Calculated properties

## monoclinic ZrO2 in P21/c, No. 14, (Ca_Zr + F_O) complex, charge 0, spin 1/2, on the O site with 3 Zr at a mean 2.09 Å, about C1 symmetry, nucleus: Zr with 7 O at 2.04 to 2.35 Å, 2.06 Å from the atom with the most spin
PBEsol on HSE06 geometries results
remark: this charge is never the stable one
quadrupole interaction constant eQV_zz/h for zirconium-91: 25.7 MHz
Voronoi spin population of the atom: -0.012 electrons

## amorphous SiO2 surface bearing 4.1 OH groups per nm², reaction O-H* + O-Ni(acac)* → (O)2Ni* + Hacac (later ligand exchange; following O-H* + Ni(acac)2 → O-Ni(acac)* + Hacac; the grafted Ni is bonded to one O, one OH and one Si of the surface), 1.45 nm² slab cell
transition-state theory on HSE06-D3(BJ)//r2SCAN+rVV10 results
remark: r2SCAN+rVV10 missed its lab check on barriers; a second program differs on some of this step's energies; a spin crossing wasn't calculated; a structure isn't fully relaxed; one patch of a glass that a learned potential made; the products lie above the transition state
log10 of k in 1/s for the activated step at a temperature of 100 °C: 2.2
log10 of k in 1/s for the activated step at a temperature of 200 °C: 4.4
log10 of k in 1/s for the activated step at a temperature of 300 °C: 5.8
log10 of k in 1/s for the activated step at a temperature of 400 °C: 6.7